compound & case & functional & remark & vacuum level of the positively polarized surface relative to the negatively polarized surface [eV] \\
\hline
unsupported 8-cation-layer (011) slab cleaved from ferroelectric o-Hf0.5Zr0.5O2 (Pca21) & P along c, Hf and Zr ordered on alternate planes, adsorption of 1 × (Cl⁻ on the positive side, H⁺ on the negative side) per 37 Å² & HSE06 on r²SCAN+rVV10 geometries & not checked against measurements; sensitive to the arrangement of H & 2.82 \\
unsupported 12-cation-layer (001) slab cleaved from ferroelectric o-ZrO2 (Pca21) & spontaneous polarization along c, positive termination takes up 1 OH⁻ and negative termination 1 H⁺, both per 27 Å² & LDA on r²SCAN+rVV10 geometries & not checked against measurements; sensitive to the arrangement of H & 0.30 \\